Simulation summary

Calculations on the (100) surface of InGaP2 (Pmn21) (8.0 Å film) with PBE+D3(BJ) yield an electron affinity of 3.95 eV.
Calculations on the (001) surface of CaWO4 (I41/a) (11.5 Å film) with HSE06@PBE yield an electron affinity of 3.04 eV.
With DFT-PBEsol, we obtain for TlGaPAs (11-20) (P3m1) (10.2 Å slab) an electron affinity of 4.28 eV.
With PBE+D3(BJ), we obtain for a (001)-oriented film of KI (~10 Å thick, outermost K replaced by Na) an electron affinity of 2.66 eV.
Calculations on the (001) surface of monoclinic ZrO2 (P21/c) (7.8 Å film) with DFT (LDA) yield an electron affinity of 3.82 eV. As measured, ZrO2 (phase not stated) has an electron affinity of 2.07 eV.
With DFT-PBE, we obtain for ordered Ge0.5Sn0.5S0.5Te0.5 (11-20) (R3m) (8.3 Å slab) an electron affinity of 3.91 eV.
With DFT (LDA), we obtain for Zr2O2STe (100) (P21) (5.8 Å slab) an electron affinity of 4.34 eV.
With DFT-PBE, we obtain for the (11-20) surface of InGaPSb (P3m1) (4.2 Å film) an electron affinity of 3.83 eV.
Calculations on a freestanding sheet of SnPtS4 (P2/m) (1L nanosheet) with PBE+D3(BJ) yield an electron affinity of 4.83 eV.
Calculations on a freestanding sheet of GaSe with hybrid DFT (HSE06) yield an electron affinity of 3.65 eV.
With DFT-PBE, we obtain for ilmenite NiTiO3 (0001) (18.4 Å slab) an electron affinity of 6.85 eV.
With hybrid DFT (HSE06), we obtain for a freestanding sheet of InAlS3 (Cm) (2 monolayers) (remark: doubtful) an electron affinity of 5.13 eV.
Calculations on the (11-20) surface of Pb2SnS2Te (P3m1) (8.7 Å film) with DFT-PBE yield an electron affinity of 3.47 eV.
Calculations on a freestanding sheet of GaS (P63mc) (3 monolayers) with PBEsol+D3 yield an electron affinity of 3.92 eV.
Calculations on body-centered tetragonal ZnO (100) (11.1 Å slab) with WC yield an electron affinity of 4.67 eV. Experiment gives ZnO (hexagonal, P63mc) an electron affinity of 4.57 eV.
Calculations on Al3P2As (11-20) (P3m1) (3.9 Å slab) with DFT-PBEsol yield an electron affinity of 3.84 eV.
With PBEsol+D3(BJ), we obtain for a freestanding sheet of Sb2Se2Te (R3m) (2 monolayers) (remark: doubtful) an electron affinity of 5.33 eV.
Calculations on Ba2SnPbO6 (100) (I4/m) (5.9 Å slab) with PBE0@PBE yield an electron affinity of 3.65 eV.
Calculations on the (100) surface of InGa2Sb3 (I-4m2) (8.9 Å film) with DFT (r2SCAN) yield an electron affinity of 3.99 eV.
Calculations on zinc-blende SnC (110) (F-43m) (5.4 Å layer with hydrogen surface passivation) with HSE06@PBE yield an electron affinity of 2.11 eV.
With DFT-PBE, we obtain for the (001) surface of ZrTiO4 (P2/c) (5.2 Å film) an electron affinity of 3.22 eV.
With rev-vdW-DF2, we obtain for a (11-20) film of GeTe (about 13 Å thick, with Pb for the outermost Ge) an electron affinity of 3.90 eV.
With HSE06@PBE, we obtain for the (010) surface of cotunnite-type CaH2 (Pnma) (5.3 Å film) an electron affinity of 0.88 eV.
Calculations on chalcopyrite CuGaSe2 (110) (I-42d) (11.9 Å slab) with DFT-PBEsol yield an electron affinity of 4.25 eV. As measured, CuGaSe2 (I-42d) has an electron affinity of 4 eV.